Simulation summary

Crystal & Space group & System & Theory & Remark & Result \\
\hline
amorphous InGaZnO_x (In/Ga/Zn molar ratio 1/3/2) & - & O atom (of a hydroxyl; neighbours Ga at 1.91 Å (which has 4 O), Zn at 2.02 Å (4 O), In at 2.53 Å (5 O); H at 0.975 Å; 0.98 Å from the defect) at interstitial H (charge +1; as a hydroxyl; nearest metals Ga at 2.4 Å, Zn at 2.5 Å, Ga at 2.9 Å, In at 3.0 Å and In at 3.0 Å) & HSE06 ΔSCF on r²SCAN geometries & a learned potential made the glass; without the cell's charged background, about 0.2 eV higher per unit of positive charge & ΔE$_{B}$(O 1s) with respect to the pristine-film O average 1.92 eV \\
amorphous InGaZnO4 (cooled at 270 K/ps) & - & In atom (with a share of the trapped electrons; neighbours O at 2.15, 2.19, 2.33 and 2.42 Å; nearest metal Zn at 2.72 Å; 2.77 Å from the defect) at an O vacancy holding one H (charge -1; as H on metal; the missing O was bonded to 2 In and 2 Ga; nearest metals Ga at 2.1 Å, In at 2.4 Å, Ga at 2.4 Å, In at 2.8 Å and In at 3.2 Å) & HSE06 on r²SCAN geometries & such values missed their lab check, which had only other elements; a learned potential made the glass; it may ionize in a larger cell; metals trap two of the electrons, and in HSE06 such forms are almost never as stable as charge +1; includes a lasting rearrangement of the glass & nuclear quadrupole interaction constant C_Q(¹¹⁵In) -239 MHz; quadrupolar asymmetry parameter η$_{Q}$ 0.82 \\
bare MgO(100) & - & reaction Mg* + Al(CH3)3(g) → [1 Al in Mg's place, with 1 CH3 adsorbed]* + Mg(CH3)2(g) at a top Mg atom (originally bonded to 5 O), 1.41 nm² cell & rev-vdW-DF2//r²SCAN+rVV10 & not checked against measurements & reaction energy ΔE of the surface conversion 1.04 eV \\
P21/c Hf$_{0.5}$Zr$_{0.5}$O$_{2}$ with 12.5% of the cations replaced by Y, charge-balanced by O vacancies at 3.12% site concentration & - & coherent with the (001) plane of the polar phase at 0% biaxial strain, in its own most stable orientation, one SQS supercell (Hf$_{14}$Zr$_{14}$Y$_{4}$O$_{62}$) & r²SCAN+rVV10 & - & effective coordination of Y atoms 6.6; mean bond length at Y sites 2.275 Å; effective coordination of Hf atoms 6.5; mean bond length at Hf sites 2.116 Å; effective coordination of Zr atoms 6.5; mean bond length at Zr sites 2.134 Å \\
amorphous InGaZnO_x (In/Ga/Zn molar ratio 2/1/2) & - & In atom (bonded to 4 O and 1 H; to 5 O without the defect; 1.95 Å from the defect) at an O vacancy holding one H (charge +1; as H on metal; the missing O was bonded to 3 In and 1 Zn; nearest metals Zn at 1.8 Å, In at 2.2 Å, In at 2.4 Å, In at 2.6 Å and In at 3.2 Å) & r2SCAN meta-GGA & such values missed their lab check, which had only other elements; a learned potential made the glass & nuclear quadrupole interaction constant C_Q(¹¹⁵In) 269 MHz; quadrupolar asymmetry parameter η$_{Q}$ 0.59 \\
clean Cu(111) & - & inhibitor layer of butylamine (bound by BuNH2 → C4H10N* + ½ H2), slab cell with a surface area of 1.48 nm² & rev-vdW-DF2//r²SCAN+rVV10 & r2SCAN+rVV10 missed its lab check on layers' densities and losses; the full layer is unfavourable at 200 °C and 100 Pa & coverage-dependent reaction energy per added molecule (5.4 to 6.1 molecules per nm²) 0.05 eV; coverage-dependent reaction energy per added molecule (6.1 to 6.7 molecules per nm²) 2.65 eV \\
the gas-phase dissociative ionization e⁻ + AlMe2(OSiH3) → AlMe(OSiH3)⁺ + CH3 + 2 e⁻ & - & - & ωB97M-V//ωB97X-D3(BJ) & not checked against measurements & thermochemical onset at 0 K 10.04 eV \\
gaseous Pt(CO)2(SMe2) & - & name: dicarbonyl(dimethyl sulfide)platinum & binary-encounter-Bethe (BEB) theory on Hartree-Fock orbitals with an ωB97M-V threshold & not checked against measurements; Hartree-Fock's electronic state may differ from DFT's & electron-impact total ionization cross section (TICS) at 10 eV 0.419 Å²; electron-impact total ionization cross section (TICS) at 12 eV 1.35 Å²; electron-impact total ionization cross section (TICS) at 15 eV 3.15 Å²; electron-impact total ionization cross section (TICS) at 20 eV 6.89 Å²; electron-impact total ionization cross section (TICS) at 30 eV 13.2 Å²; electron-impact total ionization cross section (TICS) at 50 eV 18.8 Å² \\
free-standing (110) slab of tetragonal (P42/nmc) HfO$_{2}$ with 6 cation layers & - & lattice allowed to relax in the film plane, symmetry kept fixed, areas evaluated as cut, nothing adsorbed, axes of the 3.6 × 3.6 × 5.2 Å cell & r²SCAN+rVV10 & not checked against measurements; keeps its phase only while its symmetry is held & vertical distance from cation layer 1 to cation layer 2, counted from the surface and averaged over the upper and lower faces 2.605 Å; vertical distance from cation layer 2 to cation layer 3, counted from the surface and averaged over the upper and lower faces 2.566 Å; vertical distance from cation layer 3 to cation layer 4, counted from the surface and averaged over the upper and lower faces 2.550 Å \\
P21/c ZrO$_{2}$ with 12.5% of the cations replaced by Si & - & unstressed, disorder represented by a single Zr$_{28}$Si$_{4}$O$_{64}$ quasirandom cell & r²SCAN+rVV10 & not checked against measurements; the monoclinic phase is strongly distorted; a more distorted form of the stress-free monoclinic phase is lower & bulk modulus (Voigt–Reuss–Hill average) 175 GPa; isotropic aggregate shear modulus, (G$_{V}$ + G$_{R}$)/2 70 GPa \\
a 6-atom Ag cluster on Si(111), with one H on each top Si atom & - & unreacted with the surface & DFT (PBEsol) & the same calculation in r2SCAN+rVV10 missed its lab check; a larger cell may hold a lower, longer shape; rests on an intact structure that is metastable against reacting with the surface & energy of the heaped or upright form less the flat-lying form 0.01 eV \\
wolfram & Im$\bar{3}$m & free-standing (110) nanofilm (thickness 0.67 nm), 3-atomic-layer slab, ordered Cl adsorption on the top side at a coverage of 7 × 10¹⁴ atoms/cm² & PBEsol on rescaled r²SCAN geometries & not checked against measurements; the adsorbed atoms are so close that they probably repel and overlap & surface binding energy per adsorbed Cl atom with respect to ½ Cl$_{2}$ (negative if favourable, not ZPE-corrected) -2.65 eV \\